formula  space group  system  functional  remark  result
BiS$_{3}$Sb  No. 8  Cd dopant on a Bi site (3-fold site), 1 out of 6  HSE03  -  calculated energy of the lowest unoccupied state relative to the highest occupied state 0.192 eV; maximum spin magnetic moment on a single atom 0.138 μ_B
HfMoS$_{6}$Sn  -  In dopant on a Sn site in a sheet, 1 out of 4  PBEsol  doubtful: the moment doesn't fit the electron count, so bands are partly filled on this k-mesh  calculated energy of the lowest unoccupied state relative to the highest occupied state 0.000 eV
ordered Sn$_{0.3125}$Ge$_{0.0625}$Si$_{0.625}$  No. 3  Mg dopant on a Sn site (site 2 of 4), 1 out of 10  AM05  -  calculated energy of the lowest unoccupied state relative to the highest occupied state 0.000 eV
In2CS  P3m1  under +1% of biaxial strain in the (0001) plane (on the ordered crystal's own axes)  LDA  -  calculated energy of the lowest unoccupied state relative to the highest occupied state 0.000 eV